First-principles data

transition state of the gas-phase reaction Ru(chd)(CO)2 + cyclo[NHSiH2NHSiH2] → RuH(cyclo[NSiH2NHSiH2])(chd)(CO)2, singlet path; second reactant: a molecular model of a silazane ring of two Si; surface modeled: silicon nitride; chd: 1,3-cyclohexadiene by ωB97X-D3(BJ) → length of the breaking H–N bond 1.59 Å, Mayer bond order for the H-N bond being cleaved 0.20, r(Ru–H) for the bond being formed 1.60 Å, MBO(Ru···H) for the bond being formed 0.64, r(Ru–N) for the bond being formed 2.12 Å, MBO(Ru···N) for the bond being formed 0.48
second transition state in the aqueous cleavage of the Si-Ge bond of Si(OSiH3)3-GeH3 (a cluster model of SiGe under its native oxide) by HF, 3 further explicit waters, etchant at 1 mol/L, associative path; at this point: Si-Ge breaks by ωB97M-V/SMD//B3LYP-D4 → Si-Ge Wiberg bond order (bond to the leaving group) 0.34, partial charge on the central Si from IAO population analysis 1.85 e, IAO charge q(Ge) of the leaving atom -0.26 e
bare Pt(111), one impact of a neutral 6.8 eV Xe atom, incident at 45° from the normal, on a line that passes 0.44 Å from Pt at the top and 1.89 Å from Pt at the top, slab at 0 K, depths below the host's highest atom, negative above it by r²SCAN molecular dynamics (remark: one trajectory, not a mean) → depth of the projectile at t = 1.3 fs -4.20 Å, depth of the projectile at t = 24 fs -3.69 Å, depth of the projectile at t = 44.4 fs -3.23 Å, depth of the projectile at t = 64.8 fs -2.76 Å, depth of the projectile at t = 85.8 fs -2.32 Å, depth of the projectile at t = 108.8 fs -1.95 Å
hydroxylated α-Al2O3(0001) surface with 15.3 bridging OH groups per nm², Sn atom (bonded to 4 Cl, and to O of the surface) of intact adsorbed SnCl4, 0.73 nm⁻² coverage by r²SCAN+rVV10 (remark: a bond of the surface opens) → d_min(Sn–Cl) 2.37 Å, maximum bond distance r_max(Sn–Cl) 2.42 Å, bond length between adsorbate Sn and surface O 2.06 Å, z coordinate relative to the highest non-hydrogen atom of the slab without adsorbate 2.4 Å
clean (111) facet of Cu, reaction [C4H9S]* + Hf(NMe2)4 → NMe2* + [C4H9S]Hf(NMe2)3* (Hf(NMe2)4 = tetrakis(dimethylamido)hafnium) at a full inhibitor layer of diethyl sulfide (bound by Et2S → C4H9S* + ½ H2; 2.7 per nm²), A = 1.48 nm² per cell by r²SCAN+rVV10 → reacting Hf-S distance at the transition state 2.75 Å, reacting Hf-N distance at the transition state 3.15 Å, reacting N-Cu distance at the transition state 2.05 Å
isolated neutral C–Al diatomic system, lowest electronic state found, head-on collision, vs. center-of-mass energy by scalar-relativistic LDA (remark: not checked against measurements) → r_min(E = 1000 eV) 0.2797 Å, r_min(E = 3000 eV) 0.1536 Å
the reaction Ir(C2H4)F5* → IrF5* + C2H4* on Al/Ir-terminated IrAl(110) by harmonic transition-state theory on r²SCAN+rVV10//rev-vdW-DF2 (remark: the same calculation in rev-vdW-DF2 missed its lab check on barriers; only an estimate, as no saddle converged) → decadic logarithm of the forward rate coefficient in s⁻¹ at 200 °C 10.2, decadic logarithm of the forward rate coefficient in s⁻¹ at 300 °C 10.9, decadic logarithm of the forward rate coefficient in s⁻¹ at 400 °C 11.5, log10 of the reverse reaction rate per site in s⁻¹ at unit coverages and 300 °C 0.6
wurtzite GaN (P63mc), vacancy of Ga, charge 0, spin 3/2, about C3v symmetry by DD-PBE0 on HSE06 geometries → total net spin on gallium atoms -0.04 electrons, total net spin on nitrogen atoms 3.04 electrons
CF4/Si(100)-(2×1)-F (one F bonded to each dimer atom), undissociated, 0.85 molecules/nm² by ωB97M-V//r²SCAN+rVV10 (remark: not checked against measurements) → binding energy to the surface (negative if bound) -0.25 eV
gas-phase reaction Ir(acac)3 → Ir(acac)2 + acac, acac: acetylacetonate by optB88-vdW//PBE0-D3(BJ) (remark: not checked against measurements) → reaction enthalpy ΔrH at T = 298 K 309.1 kJ/mol
bare TiN(100), MoO2Cl2 adsorbed on a full inhibitor layer of CF3COOH (bound by CF3COOH → C2O2F3* + ½ H2; 5.6 per nm²), 1.78 nm² cell by rev-vdW-DF2//r²SCAN+rVV10 (remark: not checked against measurements) → molecular adsorption energy (negative if bound) -0.21 eV
bixbyite In2O3, F_O-F_i, most favourable atomic arrangement for each defect charge by HSE06 (remark: the supercell may bias an open shell's anisotropy; not checked against measurements) → hydrostatic strain-induced shift in formation energy for charge state q = +1 at ΔV/V = -1.5%, with EF at the valence band maximum 150 meV, hydrostatic strain-induced shift in formation energy for charge state q = +1 at ΔV/V = +1.5%, with EF at the valence band maximum -146 meV, change in defect formation energy at +2% biaxial strain in the (001) plane, most favorable orientation, charge state +1, Fermi level at the VBM -218 meV, formation enthalpy change of the defect in charge state +1 with uniaxial loading along [110] to -1% strain, preferred orientation, Fermi energy at the valence-band edge 6 meV, formation enthalpy change of the defect in charge state +1 with uniaxial loading along [110] to +1% strain, preferred orientation, Fermi energy at the valence-band edge -81 meV
aqueous cleavage of the Si-O bond of Si(CH3)2-O in the ring Si(CH3)2O(SiH2O)2 (a cluster model of a low-k organosilicate) by water (helped by H3PO4), 3 extra explicit H2O, [etchant] = 1 M, direct route, no adduct by B3LYP-D4/C-PCM (remark: this method missed its lab check) → Gibbs free energy at 25 °C of the upper point relative to the lower point (points taken from the ωB97M-V barrier) 94.1 kJ/mol
gas-phase reaction TeMe(SMe) → TeMe + SMe by ωB97M-V//PBE0-D3(BJ) (remark: not checked against measurements; spin-orbit coupling is treated only roughly) → BDE at 298 K 203.3 kJ/mol, free energy change ΔG for the reaction at 298 K, 1 bar 161 kJ/mol, free energy change ΔG for the reaction at 500 K, 1 bar 130 kJ/mol, free energy change ΔG for the reaction at 700 K, 1 bar 100 kJ/mol
elementary step CH3C* → CH3* + C* on NiSi(111) with mixed Ni/Si termination by rev-vdW-DF2 (remark: this method missed its lab check) → transition-state energy relative to the adsorbed reactant 2.17 eV
gaseous PI2⁻, singlet, anion of: phosphorus diiodide by ωB97X-D3(BJ) → harmonic vibrational frequency of mode 1 of 3 (ascending order) 84 cm^-1, harmonic vibrational frequency of mode 2 of 3 (ascending order) 324 cm^-1, harmonic vibrational frequency of mode 3 of 3 (ascending order) 329 cm^-1